Calculated properties

| crystal | case | functional | Hirshfeld atomic charge of Ir [e] | net Hirshfeld charge on the C₅H₅ ligand [e] | Hirshfeld charge on the CO ligand [e] | q_Hirshfeld(thf) [e] |
|---|---|---|---|---|---|---|
| gaseous IrCp(CO)(thf) | name: carbonyl(cyclopentadienyl)(tetrahydrofuran)iridium | ωB97X-D3(BJ) | 0.01 | -0.07 | -0.18 | 0.23 |